Simulation summary

According to DFT-PBEsol, MgGa2GeN4 in I-42m ([001] axis strained uniaxially by -1.5%) has a softest optical mode frequency at q = 0 (negative if unstable) of 202.3 cm⁻¹.
At the HSE12 level, HfW2SiC4 in P3m1 shows an average volume per atom of 13 Å3/atom.
According to DFT-PBEsol, CaNi2SiAs in I4mm has a density of states within about 0.2 eV of the Fermi energy of 0.632 states/eV per atom, a G_VRH of 55.47 GPa, a VRH Young's modulus of 142.7 GPa, an elastic constant C11 of 201.1 GPa, an elastic constant C12 of 47.35 GPa and an elastic constant C13 of 80.50 GPa.
Measurements on unstrained SiC (α (6H), P63mc) find a density of 3.2 g/cm³. Measurements on unstrained SiC (α, hexagonal, P63mc) find a = 3.073, c = 15.07 Å. At the DFT-r2SCAN level, 6H-SiC (+2% equibiaxial strain in (11-20)) shows a cell length a of 3.121 angstrom, a cell length c of 15.41 angstrom, a density ρ of 3.114 g/cc, a mean nearest-neighbor separation of 1.897 angstrom, a smallest first-neighbour distance of silicon of 1.897 angstrom and a longest center-to-vertex distance in the Si coordination polyhedron of 1.927 angstrom.
According to DFT-HSE06, Li4CuNCl2 in Immm (remark: without LO-TO splitting) has a highest optical phonon frequency at Γ of 788 cm⁻¹.
According to SevenNet-0 (machine-learned potential), Cd5S4Te in I-4m2 has a softest optical mode frequency at q = 0 (negative if unstable) of 31.44 cm⁻¹.
According to DFT-HSE06, Y6AlGaSe4 in C2/m has an average volume per atom of 25 Å3/atom.
According to DFT-r2SCAN, MgCd2Zn3S6 in P3m1 has an average electron effective mass of 0.20 mₑ.
According to DFT-PBEsol, FePt2Rh in I-4m2 (pressurized to 4 GPa) has a theoretical VBM–CBM gap of 0.0 eV.
According to DFT-r2SCAN, TiV2Ga3 in Cmmm ([010] axis strained uniaxially by +1.2%) has a density of states within about 0.2 eV of the Fermi energy of 0.486 states/eV per atom, a strain energy of 0.700 meV atom⁻¹ and an axial stress under uniaxial loading (tensile positive) of 1.339 GPa.
According to DFT-HSE06, SnSi3Ge6 in Cm has an average volume per atom of 23 Å3/atom.
At the DFT-r2SCAN level, Hf2NbAl in P4/mmm shows a ρ0λ within the basal plane of 12.31 10⁻¹⁶ Ω m² and a ρλ product along [001] of 7.699 10⁻¹⁶ Ω m².
At the r2SCAN+SOC level, WRu in Cmmm (in the unit cell of TaRu) shows a density of states within about 0.2 eV of the Fermi energy of 0.465 states/eV per atom and a Fermi-surface average of vF of 4.181 10⁵ m/s.
At the HISS level, Hf2Se in P63/mmc (remark: without LO-TO splitting) shows a highest optical phonon frequency at Γ of 223 cm⁻¹.
According to DFT-r2SCAN, BaLaSc2O6 in Fm-3m has a density of states within about 0.2 eV of the Fermi energy of 0.761 states/eV per atom.
According to SevenNet-l3i5 (machine-learned potential), BaNb2O6 in C2/m has a K0 of 81 GPa.
According to PET-OMAD-S (machine-learned potential), MoAu in P21/m has a ΔHf of 0.2 eV atom⁻¹.
According to DFT-r2SCAN, AlIn3P2AsSb in P1 ([010] axis strained uniaxially by +1%) has a theoretical lowest direct band-gap energy E_dir of 0.869 eV.
At the DFT-PBEsol level, Cs2AuCl in Cmcm shows a softest optical mode frequency at q = 0 (negative if unstable) of 16.82 cm⁻¹.
At the DFT-PBEsol level, TiWCu in P4/nmm shows an average volume per atom of 14 Å3/atom.
According to BLYP, CoCu2In2 in P3m1 (pressurized to 4 GPa) (remark: doubtful) has a net magnetization of 0.1 μ_B/atom.
At the TM level, SrCd3In6O12Te in R3m shows a theoretical VBM–CBM gap of 0.9 eV.
According to EV93, MgHgMo2N4 in P-3m1 has a density of states within about 0.2 eV of the Fermi energy of 0.383 states/eV per atom.
According to DFT (LDA), SrAu2AgAl2 in P-3m1 has a density of states within about 0.2 eV of the Fermi energy of 0.343 states/eV per atom.